DFT results

Formula & Symmetry & System & Functional & Remark & Substitution energy [eV] \\
\hline
GeSi3C3Sn & P3m1 & Ga substituting for Si (next to 1 C), 1 in 12 & PBE+D3 & doubtful: it includes the strain energy of another functional's geometry & -0.22 \\
VIr3 & I4/mmm & Ag substituting for Ir (site 2 of 2), 1 in 24 & AM05 & doubtful: it includes the strain energy of another functional's geometry & 1.55 \\
Al6MoNb & P4/mmm & Si substituting for Al (next to 8 Al and 4 Mo), 1 in 24 & GGA-PBEsol & doubtful: it includes the strain energy of another functional's geometry & 0.19 \\
CuAu-type BiNa & - & Cd substituting for Bi, 1 in 16 & GGA-PBEsol & doubtful & 0.47 \\
cadmium(II) telluride & C2 & Al substituting for Cd (site 2 of 2), under -1.5% of biaxial strain in the (10-10) plane, 1 in 12 & rVV10 & doubtful: it includes the strain energy of another functional's geometry & 0.71 \\
Sr2HfZrO6 & I4/m & N substituting for O (2-fold site), 1 in 18 & r²SCAN+D3(BJ) & - & 5.78 \\
InScN2 & P4/mmm & Pb substituting for Sc, 1 in 8 & PW91 & doubtful: it includes the strain energy of another functional's geometry & 6.58 \\
C2SiW & P63mc & Ga substituting for Si, 1 in 8 & r²SCAN & - & 0.94 \\
In2Ga4PSb5 & Pm & Te substituting for Sb (site 2 of 5), 1 in 10 & GGA-PBEsol & doubtful: it includes the strain energy of another functional's geometry & 0.02 \\
C2TaTi & R-3m & W substituting for Ta, 1 in 8 & GGA-PBEsol & - & 1.53 \\
Mg3SSeTe & Imm2 & Br substituting for S, 1 in 5 & MACE-MPA-0 (machine-learned potential) & - & 0.59 \\
Ba2O6SnZr & Fm-3m & Cl substituting for O, 1 in 24 & r²SCAN+rVV10 & doubtful: it includes the strain energy of another functional's geometry & 5.88 \\
HfS5SeSn2 & P3m1 & Cl substituting for Se, 1 in 4 & PBE+D3(BJ) & - & -0.75 \\
Ge3Si5Sn6 & P1 & Bi substituting for Sn (site 5 of 6), 1 in 12 & r²SCAN+rVV10 & doubtful: it includes the strain energy of another functional's geometry & 0.72 \\
Al6AsP4Sb & Cm & S substituting for P (site 2 of 4), 1 in 12 & GGA-PBEsol & - & 0.26 \\
Pb3S2Se & P-3m1 & Cl substituting for S, 1 in 8 & PET-MAD-S 1.6 (machine-learned potential) & - & -0.18 \\
ordered Zn0.5Cd0.5Ge0.5Si0.5O3 & R3 & Al substituting for Cd, 1 in 4 & PET-OMat-S (machine-learned potential) & - & -2.30 \\
HfSSe & P-3m1 & Sn substituting for Hf (next to 6 Se), 1 in 12 & PBE+D3(BJ) & - & 3.54 \\
B20 CoSi & P213 & Ge substituting for Si, 1 in 16 & PET-OMat-S (machine-learned potential) & - & 0.99 \\
Ni3PtSi4 & Pm & Ag substituting for Ni (site 2 of 3), 1 in 12 & GGA-PBEsol & - & 2.49 \\
ordered Sc0.8In0.2N & C2/m & C substituting for N (next to 6 Sc), 1 in 15 & GGA-PBE & doubtful: it includes the strain energy of another functional's geometry & 3.74 \\
N8Si3Zr3 & R3 & B substituting for Si, 1 in 6 & GGA-PBE & - & 1.56 \\
Ag3BiCa3P2 & P3 & Se substituting for P (next to 3 Ag and 6 Ca), 1 in 6 & RPBE & doubtful: it includes the strain energy of another functional's geometry & -0.12 \\
Fe3Sn & P63/mmc & Ge substituting for Sn, 1 in 6 & r²SCAN+rVV10 & doubtful: it includes the strain energy of another functional's geometry & -0.14 \\